Simulation summary

r2SCAN+rVV10 predicts that SnO (space group P31c, No. 159) has a K_0 of 46 GPa. Experiment gives SnO (P4/nmm) a bulk modulus of 35 GPa.

DFT-r2SCAN predicts that TaTiCrO6 (space group P4_2nm, No. 102) has a K_0 of 234 GPa.

r2SCAN+rVV10 gives ruarsite (RuAsS) (space group P2_1/c, No. 14) a K_0 of 171 GPa.

r2SCAN+rVV10 predicts that Mg3H4O (space group R-3m) has a K_0 of 34 GPa.